Relaxed structures from a DFT study of these cases:
- Sn on Ga's site with added H near the interface of amorphous Al2O3 on β-Ga2O3(-201)
- Sn on Ga's site near the interface of amorphous Al2O3 on β-Ga2O3(-201)

They can include metastable forms and reference structures, such as a clean host or a free molecule. Learned potentials proposed many of the starting structures, and made any amorphous part.

A periodic cell (Al48Ga59HO162Sn, charge +2), relaxed in r2SCAN:
271
Lattice="10.5862 0 0 0.3246 10.5813 0 0 0 25.3893" pbc="T T T"
Al 0.471 9.941 0.005
Ga 5.987 8.669 0.102
Ga 3.692 6.647 0.185
Ga 9.892 2.265 0.315
Ga 7.849 0.132 0.388
Ga 1.692 4.252 0.39
O 3.375 4.854 0.838
O 5.452 6.936 0.793
O 0.991 2.698 1.088
O 6.217 4.006 1.149
O 0.397 5.518 1.072
O 7.603 9.083 1.052
O 4.783 9.923 1.078
O 9.608 0.473 1.178
O 3.896 1.904 1.209
O 8.391 6.129 1.15
O 6.677 1.41 1.269
O 2.623 7.669 1.281
O 10.497 8.494 1.309
O 1.863 10.429 1.3
O 8.832 3.373 1.414
Ga 6.467 5.868 1.998
Ga 4.356 3.745 2.055
Ga 3.237 9.253 2.098
Ga 2.087 1.599 2.177
Ga 1.041 7.182 2.219
Ga 8.704 8.02 2.162
Ga 5.131 0.76 2.33
Ga 9.389 4.94 2.447
Ga 7.291 2.881 2.455
Ga 10.854 10.114 2.61
O 4.95 5.287 3.138
O 3.358 0.354 3.201
O 2.792 3.163 3.197
O 9.904 6.709 3.244
O 7.148 7.334 3.161
O 5.518 2.502 3.308
O 7.671 4.627 3.338
O 2.073 6.04 3.435
O 4.292 8.194 3.441
O 1.498 8.842 3.405
O 0.667 1.071 3.507
O 9.28 9.436 3.471
O 6.442 10.249 3.54
O 8.324 1.758 3.62
O 10.508 3.925 3.577
Ga 3.796 6.488 3.939
Ga 1.655 4.354 3.981
Ga 6.016 8.501 4
Ga 10.015 2.247 4.127
Ga 7.802 0.082 4.152
Ga 3.404 0.32 4.983
Ga 5.425 2.632 5.14
Ga 9.75 6.898 5.096
Ga 7.56 4.785 5.168
Ga 1.363 8.981 5.229
O 4.923 0.966 5.737
O 7.085 3.1 5.747
O 9.261 5.223 5.705
O 0.843 7.297 5.731
O 3.07 9.409 5.762
O 4.289 3.836 5.948
O 1.487 4.431 5.89
O 6.425 5.975 5.939
O 3.663 6.576 5.88
O 8.602 8.05 5.942
O 5.861 8.706 5.9
O 7.696 0.258 6.006
O 9.897 2.384 6.005
O 10.783 10.166 6.037
O 2.196 1.464 6.055
H 2.332 0.797 6.78
Ga 4.122 8.324 6.941
Ga 8.064 2.037 7.012
Ga 10.226 4.172 6.965
Ga 4.915 5.419 6.961
Ga 1.893 6.302 6.951
Ga 7.071 7.484 6.975
Ga 9.205 9.546 7.001
Ga 6.282 10.461 6.984
Ga 0.284 1.108 7.123
Sn 2.702 3.278 7.068
O 6.549 1.43 8.012
O 0.892 2.855 8.015
O 8.723 3.57 8.008
O 3.111 5.063 8.026
O 0.365 5.649 7.972
O 5.291 7.114 7.988
O 2.538 7.801 7.961
O 7.463 9.216 8.003
O 4.733 9.866 7.975
O 9.25 0.775 8.061
O 1.607 0.086 8.179
O 5.902 4.305 8.218
O 8.114 6.41 8.208
O 10.29 8.514 8.219
O 3.793 2.102 8.272
Ga 7.584 4.769 8.833
Ga 9.8 6.84 8.814
Ga 1.39 8.975 8.789
Ga 3.317 0.407 8.899
Ga 5.476 2.632 8.864
Ga 9.153 0.924 9.939
Ga 0.76 3.05 9.933
Ga 2.969 5.183 9.94
Ga 5.158 7.276 9.872
Ga 7.323 9.379 9.882
O 0.301 1.339 10.378
O 2.497 3.461 10.352
O 4.675 5.598 10.432
O 6.858 7.689 10.414
O 9.024 9.803 10.415
O 5.824 0.021 10.599
O 7.993 2.149 10.631
O 10.184 4.27 10.616
O 3.985 8.482 10.601
O 1.252 9.122 10.632
O 3.107 0.647 10.686
O 5.28 2.788 10.69
O 7.455 4.909 10.684
O 1.795 6.379 10.65
O 9.66 7.004 10.664
Ga 1.331 0.291 11.67
Ga 6.46 1.545 11.697
Ga 3.518 2.432 11.701
Ga 8.64 3.686 11.693
Ga 5.688 4.55 11.743
Ga 0.234 5.796 11.713
Ga 7.871 6.649 11.727
Ga 2.438 7.902 11.682
Ga 10.067 8.746 11.682
Ga 4.636 9.995 11.69
O 1.952 1.846 12.622
O 10.68 10.304 12.624
O 4.719 1.184 12.735
O 4.096 3.989 12.656
O 6.308 6.087 12.71
O 8.516 8.183 12.667
O 2.861 9.621 12.687
O 7.517 0.444 12.824
O 9.711 2.581 12.805
O 6.914 3.312 12.755
O 1.298 4.686 12.819
O 9.105 5.427 12.773
O 0.677 7.555 12.787
O 5.689 8.907 12.829
O 3.458 6.857 12.928
Ga 9.203 0.917 13.376
Ga 0.799 3.03 13.417
Ga 7.365 9.357 13.444
Ga 2.944 5.178 13.479
Ga 5.145 7.282 13.494
Al 2.782 9.742 14.467
Al 4.661 1.215 14.553
Al 6.877 3.395 14.566
Al 9.124 5.512 14.612
Al 0.554 7.656 14.621
O 4.447 10.151 14.936
O 6.293 1.766 14.995
O 1.284 0.273 15.134
O 8.544 3.884 15.062
O 10.768 5.979 15.101
O 9.074 0.996 15.195
O 0.728 2.944 15.23
O 5.652 4.549 15.209
O 2.158 8.242 15.17
O 2.867 5.065 15.274
O 7.994 6.694 15.31
O 5.314 7.384 15.325
O 7.254 9.502 15.268
O 3.511 2.324 15.351
O 9.971 8.771 15.396
Al 6.421 6.088 15.941
Al 1.842 1.734 16.021
Al 7.291 0.693 16.135
Al 4.054 3.907 16.106
Al 9.626 2.751 16.227
Al 5.549 9.063 16.181
Al 10.485 10.367 16.186
Al 8.449 8.304 16.436
Al 1.345 5.161 16.457
O 7.957 2.283 17.049
Al 2.333 8.316 16.987
O 5.627 0.147 17.053
O 0.101 1.393 17.124
O 10.459 4.191 17.188
O 8.711 10.216 17.244
O 1.486 6.788 17.339
O 6.736 8.083 17.338
O 3.941 9.062 17.263
O 2.637 4.172 17.43
O 6.931 5.246 17.394
O 1.031 9.475 17.445
O 2.598 1.049 17.547
O 5.087 3.515 17.66
O 9.3 7.193 17.698
Al 4.082 0.154 17.923
Al 6.966 3.406 18.098
Al 1.071 0.44 18.287
Al 8.212 5.934 18.365
Al 3.805 4.112 18.722
Al 0.314 7.411 18.686
Al 7.785 0.525 18.837
Al 10.207 4.095 18.922
O 8.455 4.245 18.996
Al 6.621 8.259 19.116
O 6.621 1.903 19.162
O 10.694 5.74 19.551
O 2.103 7.903 19.605
O 4.365 0.439 19.669
O 4.173 5.558 19.655
O 7.479 6.795 19.719
O 4.92 8.331 19.715
O 7.537 9.62 19.715
O 0.461 2.858 19.848
O 9.141 0.675 19.896
O 10.3 8.575 19.919
O 1.167 0.164 19.952
O 3.49 2.932 19.997
Al 3.602 7.169 20.11
Al 5.211 2.057 20.272
Al 1.939 3.056 20.804
Al 1.234 9.097 20.836
Al 4.409 9.704 20.791
Al 10.532 1.264 20.894
Al 9.059 9.588 20.86
O 5.82 3.715 20.955
Al 5.034 5.294 21.324
Al 0.332 5.814 21.295
Al 7.99 6.48 21.387
O 1.667 4.647 21.656
O 9.252 5.231 21.84
O 4.083 6.85 21.799
O 2.91 9.412 21.76
O 1.574 1.811 21.94
O 8.651 8.016 21.916
O 10.606 10.228 21.924
O 5.408 1.471 21.972
O 0.918 7.312 21.995
O 6.411 6.23 22.072
O 5.529 9.31 22.095
O 9.503 2.2 22.235
O 8.15 10.525 22.324
Al 6.164 0.059 22.732
Al 5.623 3.137 22.739
O 4.304 4.405 22.761
Al 5.485 7.626 22.813
Al 8.908 3.731 22.883
Al 2.659 4.75 23.143
Al 9.269 0.636 23.195
O 7.21 3.707 23.478
Al 3.111 9.391 23.541
Al 1.745 1.707 23.655
Al 0.985 7.36 23.723
Al 8.631 8.29 23.655
O 6.925 7.954 23.989
O 3.06 0.516 24.085
O 2.077 3.392 24.134
O 2.186 6.101 24.224
O 9.872 7.042 24.236
O 4.268 8.13 24.191
O 1.537 8.938 24.265
O 0.248 1.024 24.358
O 5.286 2.427 24.396
O 9.767 4.128 24.415
O 9.415 9.724 24.409
O 6.215 10.501 24.496
O 8.267 1.674 24.678
Al 4.495 0.982 25.091
Al 6.839 2.89 25.111
Al 9.586 5.656 25.278

A periodic cell (Al48Ga59HO162Sn, charge +2), relaxed in r2SCAN:
271
Lattice="10.5862 0 0 0.3246 10.5813 0 0 0 25.3893" pbc="T T T"
Al 0.465 9.946 0.007
Ga 5.975 8.678 0.112
Ga 3.683 6.662 0.187
Ga 9.887 2.268 0.319
Ga 7.838 0.139 0.4
Ga 1.684 4.254 0.393
O 3.368 4.865 0.83
O 5.446 6.943 0.796
O 0.985 2.701 1.092
O 0.389 5.524 1.068
O 8.381 6.135 1.15
O 7.589 9.093 1.066
O 4.771 9.938 1.115
O 9.6 0.478 1.178
O 3.886 1.91 1.23
O 6.204 4.008 1.157
O 6.66 1.408 1.286
O 2.62 7.689 1.275
O 10.489 8.499 1.302
O 1.861 10.44 1.309
O 8.815 3.38 1.404
Ga 4.343 3.758 2.049
Ga 6.456 5.877 2.005
Ga 3.221 9.267 2.139
Ga 2.084 1.605 2.194
Ga 1.038 7.189 2.2
Ga 8.695 8.02 2.161
Ga 5.096 0.767 2.375
Ga 9.375 4.945 2.443
Ga 7.284 2.88 2.456
Ga 10.85 10.118 2.607
O 4.945 5.289 3.14
O 2.782 3.195 3.186
O 9.895 6.712 3.239
O 7.134 7.349 3.165
O 3.342 0.388 3.287
O 5.512 2.501 3.326
O 7.661 4.629 3.341
O 2.07 6.059 3.418
O 4.288 8.193 3.438
O 1.502 8.843 3.389
O 0.651 1.073 3.499
O 9.275 9.435 3.459
O 8.327 1.767 3.621
O 10.497 3.933 3.568
O 6.42 10.287 3.6
Ga 3.792 6.491 3.934
Ga 1.637 4.378 3.965
Ga 6 8.525 3.999
Ga 7.81 0.087 4.137
Ga 10.019 2.257 4.138
Ga 3.186 0.481 5.099
Ga 5.428 2.653 5.138
Ga 9.744 6.899 5.09
Ga 7.558 4.775 5.172
Ga 1.381 8.964 5.213
O 9.249 5.229 5.713
O 0.834 7.301 5.723
O 7.086 3.089 5.762
O 3.066 9.429 5.762
O 4.801 1.056 5.903
O 4.285 3.851 5.945
O 1.458 4.539 5.869
O 6.424 5.964 5.947
O 3.666 6.591 5.873
O 8.608 8.057 5.943
O 5.875 8.71 5.904
O 7.692 0.249 5.992
O 2.048 1.662 5.969
O 9.892 2.397 6.005
O 10.794 10.156 5.985
Ga 1.877 6.306 6.939
Ga 4.115 8.324 6.917
Ga 0.466 1.083 7.015
Ga 8.131 2.011 6.991
Sn 2.628 3.311 6.982
Ga 10.21 4.176 6.977
Ga 4.907 5.417 6.966
Ga 7.085 7.472 6.969
Ga 9.248 9.559 6.992
Ga 6.331 10.396 6.971
H 4.318 1.569 7.173
O 9.335 0.766 8.009
O 6.597 1.395 8.004
O 0.9 2.892 8.023
O 8.723 3.561 8.02
O 3.118 5.04 8.009
O 0.361 5.651 7.981
O 5.293 7.106 7.981
O 2.542 7.783 7.963
O 7.493 9.2 8.008
O 4.763 9.836 7.98
O 3.918 1.984 8.069
O 1.577 0.044 8.227
O 5.906 4.284 8.224
O 8.11 6.405 8.211
O 10.287 8.498 8.214
Ga 7.588 4.767 8.829
Ga 9.794 6.833 8.816
Ga 1.377 8.943 8.795
Ga 3.269 0.307 8.877
Ga 5.592 2.607 8.897
Ga 9.18 0.922 9.878
Ga 0.781 3.046 9.923
Ga 2.986 5.166 9.922
Ga 5.168 7.277 9.859
Ga 7.347 9.372 9.885
O 2.554 3.412 10.275
O 0.307 1.346 10.394
O 4.689 5.596 10.424
O 6.867 7.684 10.415
O 9.046 9.811 10.408
O 5.846 0.014 10.601
O 8.003 2.135 10.605
O 10.207 4.261 10.62
O 1.815 6.357 10.65
O 3.992 8.485 10.588
O 1.256 9.1 10.642
O 3.129 0.652 10.651
O 5.286 2.769 10.68
O 7.465 4.899 10.682
O 9.667 6.998 10.665
Ga 1.336 0.286 11.66
Ga 6.482 1.531 11.701
Ga 3.529 2.422 11.69
Ga 8.656 3.671 11.677
Ga 5.7 4.554 11.741
Ga 0.246 5.79 11.713
Ga 7.884 6.643 11.727
Ga 2.45 7.891 11.677
Ga 10.08 8.745 11.68
Ga 4.65 9.993 11.681
O 1.963 1.843 12.606
O 4.104 3.986 12.635
O 10.699 10.292 12.634
O 4.726 1.179 12.728
O 6.92 3.299 12.742
O 6.321 6.083 12.711
O 8.527 8.182 12.663
O 2.877 9.624 12.674
O 7.533 0.436 12.827
O 9.717 2.575 12.805
O 1.317 4.67 12.804
O 9.115 5.419 12.77
O 0.688 7.541 12.785
O 5.699 8.904 12.824
O 3.471 6.853 12.923
Ga 9.22 0.907 13.374
Ga 0.808 3.021 13.411
Ga 7.375 9.35 13.445
Ga 2.956 5.173 13.474
Ga 5.156 7.28 13.492
Al 4.667 1.209 14.549
Al 2.789 9.74 14.458
Al 6.885 3.387 14.558
Al 9.131 5.505 14.609
Al 0.56 7.65 14.619
O 4.454 10.145 14.93
O 6.3 1.759 14.988
O 1.294 0.271 15.129
O 8.549 3.877 15.059
O 0.19 5.972 15.096
O 9.081 0.991 15.194
O 0.735 2.938 15.225
O 5.659 4.541 15.201
O 2.165 8.24 15.163
O 3.518 2.319 15.347
O 2.876 5.06 15.268
O 8.001 6.689 15.306
O 5.321 7.379 15.323
O 7.26 9.497 15.267
O 9.978 8.765 15.396
Al 6.428 6.08 15.935
Al 1.848 1.729 16.02
Al 7.297 0.688 16.133
Al 4.059 3.903 16.105
Al 9.632 2.745 16.225
Al 5.554 9.059 16.181
Al 10.49 10.363 16.187
Al 8.454 8.301 16.438
Al 1.35 5.158 16.454
O 7.96 2.277 17.049
Al 2.338 8.315 16.983
O 5.632 0.145 17.05
O 0.107 1.389 17.122
O 10.464 4.186 17.185
O 8.716 10.212 17.242
O 1.49 6.787 17.334
O 6.74 8.082 17.339
O 3.946 9.06 17.26
O 2.642 4.171 17.426
O 6.934 5.243 17.391
O 1.037 9.473 17.444
O 2.603 1.047 17.547
O 5.09 3.516 17.659
O 9.303 7.19 17.698
Al 4.088 0.152 17.924
Al 6.969 3.404 18.097
Al 1.076 0.439 18.288
Al 8.212 5.933 18.366
Al 3.807 4.112 18.722
Al 0.318 7.411 18.687
Al 7.784 0.526 18.836
Al 10.209 4.094 18.921
O 8.457 4.244 18.992
Al 6.62 8.258 19.117
O 6.62 1.904 19.162
O 10.695 5.739 19.549
O 2.102 7.902 19.606
O 4.366 0.438 19.671
O 4.173 5.558 19.657
O 7.477 6.794 19.719
O 4.919 8.332 19.716
O 7.536 9.621 19.713
O 0.461 2.858 19.849
O 9.138 0.677 19.897
O 10.297 8.577 19.918
O 1.164 0.164 19.954
O 3.489 2.931 19.997
Al 3.601 7.169 20.113
Al 5.212 2.058 20.277
Al 1.938 3.057 20.807
Al 1.23 9.095 20.84
Al 4.407 9.705 20.794
Al 10.528 1.265 20.897
Al 9.055 9.589 20.861
O 5.818 3.715 20.962
Al 5.032 5.294 21.329
Al 0.329 5.814 21.295
Al 7.987 6.483 21.389
O 1.665 4.649 21.657
O 9.247 5.232 21.839
O 4.081 6.852 21.803
O 2.907 9.415 21.764
O 1.57 1.813 21.944
O 8.645 8.021 21.916
O 10.599 10.229 21.925
O 5.401 1.472 21.979
O 0.912 7.316 21.992
O 6.408 6.233 22.076
O 5.527 9.312 22.098
O 9.496 2.202 22.237
O 8.14 10.527 22.33
Al 6.155 0.061 22.744
Al 5.615 3.137 22.748
O 4.299 4.407 22.765
Al 5.482 7.63 22.819
Al 8.9 3.733 22.884
Al 2.654 4.755 23.147
Al 9.26 0.639 23.199
O 7.202 3.71 23.483
Al 3.106 9.399 23.546
Al 1.741 1.711 23.66
Al 0.978 7.367 23.721
Al 8.624 8.297 23.655
O 6.92 7.96 23.996
O 3.055 0.522 24.098
O 2.07 3.397 24.136
O 2.18 6.111 24.22
O 9.865 7.047 24.234
O 4.265 8.14 24.196
O 1.529 8.945 24.263
O 0.24 1.029 24.36
O 5.28 2.426 24.406
O 9.761 4.133 24.414
O 9.406 9.729 24.413
O 6.198 10.497 24.509
O 8.255 1.675 24.683
Al 4.489 0.985 25.115
Al 6.833 2.895 25.119
Al 9.577 5.661 25.275

A periodic cell (Al48Ga59HO162Sn, charge +2), relaxed in r2SCAN:
271
Lattice="10.5862 0 0 0.3246 10.5813 0 0 0 25.3893" pbc="T T T"
Al 0.465 9.945 0.006
Ga 5.977 8.676 0.111
Ga 3.685 6.663 0.184
Ga 9.887 2.27 0.314
Ga 7.842 0.139 0.399
Ga 1.682 4.261 0.385
O 3.369 4.865 0.824
O 5.447 6.941 0.798
O 0.986 2.704 1.085
O 6.21 4.007 1.149
O 0.387 5.525 1.07
O 7.588 9.095 1.068
O 4.772 9.931 1.111
O 9.603 0.48 1.179
O 3.888 1.908 1.216
O 8.38 6.137 1.156
O 6.664 1.405 1.286
O 2.617 7.683 1.275
O 10.488 8.499 1.306
O 1.86 10.436 1.303
O 8.827 3.382 1.409
Ga 4.344 3.758 2.035
Ga 6.461 5.879 2.009
Ga 3.221 9.26 2.13
Ga 2.085 1.606 2.171
Ga 1.037 7.185 2.209
Ga 8.693 8.021 2.165
Ga 5.103 0.76 2.358
Ga 7.295 2.88 2.448
Ga 9.386 4.943 2.45
Ga 10.847 10.115 2.608
O 4.948 5.282 3.143
O 2.789 3.187 3.184
O 9.895 6.711 3.244
O 7.131 7.356 3.171
O 3.339 0.387 3.259
O 5.511 2.504 3.302
O 7.664 4.63 3.341
O 2.074 6.048 3.421
O 4.289 8.192 3.436
O 1.497 8.839 3.392
O 0.664 1.067 3.504
O 9.268 9.438 3.461
O 8.331 1.764 3.62
O 10.508 3.927 3.574
O 6.407 10.3 3.614
Ga 3.794 6.49 3.938
Ga 1.65 4.368 3.988
Ga 5.997 8.532 4.008
Ga 7.804 0.09 4.145
Ga 10.024 2.252 4.143
Ga 3.068 0.498 5.04
Ga 5.41 2.747 5.088
Ga 9.741 6.896 5.097
Ga 7.564 4.784 5.174
Ga 1.366 8.952 5.22
O 7.071 3.095 5.743
O 9.254 5.224 5.715
O 0.832 7.29 5.726
O 3.053 9.443 5.744
O 4.755 1.092 5.842
O 4.261 3.881 5.933
O 1.465 4.53 5.889
O 6.421 5.971 5.941
O 3.669 6.609 5.872
O 5.879 8.723 5.914
O 7.677 0.242 6.001
O 2.017 1.684 5.962
O 9.872 2.392 6.006
O 8.608 8.055 5.952
O 10.784 10.157 5.982
H 4.417 1.431 6.732
Ga 4.109 8.349 6.916
Ga 0.443 1.09 7.022
Ga 8.106 2.015 6.993
Sn 2.636 3.301 7.027
Ga 10.209 4.172 6.988
Ga 4.898 5.437 6.97
Ga 1.876 6.304 6.951
Ga 7.086 7.463 6.978
Ga 9.255 9.554 7.002
Ga 6.361 10.365 7.028
O 9.313 0.763 8.012
O 6.551 1.411 7.976
O 0.874 2.897 8.03
O 8.704 3.559 8.012
O 3.113 5.063 8.016
O 0.356 5.653 7.988
O 5.294 7.126 7.982
O 2.54 7.8 7.951
O 7.506 9.184 8.035
O 4.743 9.882 7.951
O 3.851 2.052 8.109
O 1.564 0.057 8.217
O 5.892 4.295 8.21
O 8.109 6.395 8.215
O 10.295 8.496 8.218
Ga 3.259 0.404 8.835
Ga 7.571 4.757 8.835
Ga 9.791 6.833 8.825
Ga 1.386 8.957 8.801
Ga 5.496 2.617 8.855
Ga 9.182 0.918 9.884
Ga 0.77 3.05 9.932
Ga 2.98 5.173 9.931
Ga 5.168 7.272 9.864
Ga 7.359 9.357 9.916
O 2.531 3.432 10.303
O 0.308 1.345 10.394
O 4.687 5.591 10.423
O 6.868 7.67 10.422
O 9.057 9.806 10.414
O 5.851 0.006 10.596
O 3.126 0.647 10.641
O 8.011 2.131 10.609
O 10.195 4.266 10.623
O 3.993 8.473 10.592
O 1.258 9.102 10.645
O 5.287 2.769 10.668
O 7.46 4.895 10.685
O 1.808 6.364 10.652
O 9.664 6.998 10.672
Ga 1.341 0.284 11.657
Ga 6.479 1.532 11.683
Ga 3.53 2.417 11.681
Ga 8.652 3.667 11.68
Ga 5.699 4.546 11.737
Ga 0.243 5.789 11.717
Ga 7.883 6.637 11.738
Ga 2.451 7.891 11.68
Ga 10.083 8.743 11.691
Ga 4.645 9.992 11.663
O 1.966 1.839 12.608
O 4.105 3.979 12.636
O 10.702 10.293 12.637
O 4.727 1.176 12.72
O 6.92 3.297 12.741
O 6.317 6.077 12.714
O 8.522 8.184 12.665
O 2.877 9.622 12.674
O 7.529 0.438 12.822
O 9.718 2.575 12.808
O 1.313 4.672 12.81
O 9.112 5.418 12.776
O 0.685 7.54 12.79
O 5.695 8.905 12.819
O 3.468 6.849 12.925
Ga 9.216 0.907 13.371
Ga 0.81 3.017 13.41
Ga 7.368 9.354 13.442
Ga 2.957 5.167 13.472
Ga 5.154 7.28 13.487
Al 4.666 1.208 14.539
Al 2.789 9.738 14.456
Al 6.883 3.384 14.555
Al 9.13 5.501 14.613
Al 0.56 7.647 14.621
O 4.454 10.145 14.93
O 6.297 1.757 14.987
O 1.294 0.267 15.131
O 8.547 3.874 15.061
O 0.189 5.97 15.1
O 9.079 0.989 15.192
O 0.735 2.935 15.224
O 5.658 4.538 15.201
O 2.166 8.238 15.162
O 3.519 2.316 15.345
O 2.875 5.056 15.268
O 8.001 6.686 15.307
O 5.321 7.378 15.32
O 7.259 9.497 15.266
O 9.978 8.763 15.396
Al 6.426 6.078 15.931
Al 1.85 1.727 16.017
Al 7.296 0.685 16.13
Al 4.059 3.899 16.102
Al 9.631 2.741 16.223
Al 5.554 9.058 16.179
Al 10.489 10.36 16.184
Al 8.453 8.3 16.435
Al 1.35 5.155 16.453
Al 2.339 8.312 16.979
O 5.634 0.142 17.053
O 0.105 1.385 17.121
O 7.96 2.271 17.052
O 10.463 4.183 17.183
O 8.716 10.209 17.241
O 1.491 6.785 17.334
O 6.739 8.08 17.337
O 3.946 9.058 17.26
O 2.64 4.167 17.425
O 6.931 5.242 17.389
O 1.036 9.468 17.444
O 2.603 1.045 17.546
O 5.088 3.513 17.658
O 9.302 7.189 17.697
Al 4.088 0.15 17.921
Al 6.967 3.402 18.094
Al 1.076 0.435 18.285
Al 8.209 5.933 18.362
Al 3.806 4.111 18.72
Al 0.316 7.412 18.683
Al 7.783 0.526 18.83
Al 10.207 4.094 18.917
O 8.455 4.245 18.991
Al 6.619 8.259 19.114
O 6.618 1.904 19.162
O 10.695 5.739 19.547
O 2.1 7.901 19.607
O 4.364 0.437 19.669
O 4.171 5.557 19.655
O 7.475 6.795 19.717
O 4.918 8.331 19.716
O 7.534 9.622 19.712
O 0.458 2.858 19.848
O 9.135 0.676 19.897
O 10.296 8.575 19.916
O 1.162 0.163 19.952
O 3.488 2.931 19.995
Al 3.6 7.168 20.11
Al 5.209 2.057 20.272
Al 1.936 3.056 20.802
Al 1.228 9.095 20.836
Al 4.405 9.704 20.791
Al 10.526 1.265 20.892
Al 9.054 9.589 20.857
O 5.816 3.715 20.958
Al 5.032 5.294 21.325
Al 0.329 5.815 21.291
Al 7.986 6.483 21.386
O 1.664 4.649 21.653
O 9.247 5.233 21.837
O 4.079 6.851 21.801
O 2.905 9.414 21.762
O 1.569 1.812 21.94
O 8.643 8.021 21.914
O 10.598 10.229 21.924
O 5.4 1.471 21.976
O 0.91 7.315 21.992
O 6.407 6.233 22.074
O 5.523 9.311 22.097
O 9.496 2.202 22.236
O 8.14 10.525 22.331
Al 6.154 0.06 22.74
Al 5.615 3.138 22.74
O 4.299 4.407 22.762
Al 5.48 7.629 22.816
Al 8.901 3.735 22.88
Al 2.654 4.755 23.142
Al 9.261 0.638 23.195
O 7.203 3.71 23.477
Al 3.103 9.396 23.543
Al 1.739 1.711 23.655
Al 0.974 7.364 23.721
Al 8.622 8.298 23.652
O 6.918 7.96 23.995
O 3.052 0.521 24.092
O 2.07 3.397 24.132
O 2.174 6.106 24.221
O 9.861 7.047 24.236
O 4.262 8.136 24.196
O 1.527 8.942 24.263
O 0.24 1.028 24.358
O 5.28 2.429 24.399
O 9.758 4.135 24.414
O 9.405 9.729 24.414
O 6.196 10.498 24.505
O 8.255 1.679 24.684
Al 4.487 0.987 25.101
Al 6.833 2.897 25.109
Al 9.573 5.663 25.278
